1. MgGeTeO₆ (P4₂nm, #102): r2SCAN volume 10.3 Å³/atom